Within r2SCAN+rVV10, a free-standing wurtzite (P6_3mc) AlN(0001) slab with 6 cation layers (2×2 slab, positive and negative faces covered with NH2⁻ and H⁺, respectively, at 4 per 33 Å² each) (remark: not checked against measurements) is found to have a mean cation–N bond length for 4-coordinate N on the positively polarized surface of 1.89 angstrom, an average Bader charge of 4-fold coordinated N on the positive polar surface of -2.40 e, an average M–NH2 bond length for NH2 attached to 1 metal center at the P+ surface of 1.84 angstrom and an avg. Bader partial charge of NH2 (bound to 1 cation, positive polar surface) of -0.67 e.
Within r2SCAN+rVV10, a free-standing (110) film of 6 cation layers cut from tetragonal (P42/nmc) ZrO2 (indexed on a 3.6 × 3.6 × 5.2 Å cell, with 1 × (3 O replaced by 2 N) on each face per 26 Å² cell) (remark: not checked against measurements; it may have no barrier to the lower form; only metastable) is found to have a mean bond length of nitrogen with 4 cation neighbours on the face of higher vacuum level E_vac of 2.21 angstrom, an average partial charge (Bader) of N with cation coordination number 4 at the higher-vacuum-level termination of -1.73 e, a mean bond length of oxygen with 2 cation neighbours on the face of higher vacuum level E_vac of 2.03 angstrom and an average partial charge (Bader) of O with cation coordination number 2 at the higher-vacuum-level termination of -1.30 e.
a free-standing (111) film of 5 cation layers cut from polar orthorhombic (Pca21) Hf0.5Zr0.5O2 (polar axis c, Hf and Zr in alternate planes, with 4 × (O replaced by NH) on each face per 45 Å² cell) was studied in r2SCAN+rVV10 (remark: not checked against measurements), where its avg. N bond length (N CN = 4, negative polar face) equals 2.16 angstrom, its average net Bader charge of N with 4 cation neighbors at the P− surface equals -1.65 e, its average bond length of NH coordinated to 3 cations on the negatively polarized surface equals 2.26 angstrom, its ⟨q_Bader⟩ for NH coordinated by 3 cations on the negative polar face equals -1.23 e, its average bond length of NH2 coordinated to 2 cations on the negatively polarized surface equals 2.32 angstrom and its ⟨q_Bader⟩ for NH2 coordinated by 2 cations on the negative polar face equals -0.65 e.
Within r2SCAN+rVV10, an M-phase (P21/c) HfO2 (100) film with 6 layers of metal ions and vacuum on both sides (27 Å² surface cell, 1 O swapped for NH on each of the top and bottom faces) (remark: not checked against measurements) is found to have a mean bond length of N bound to 4 cations (inside the film) of 2.10 Å and a mean Bader charge of N bound to 4 cations (inside the film) of -1.63 e.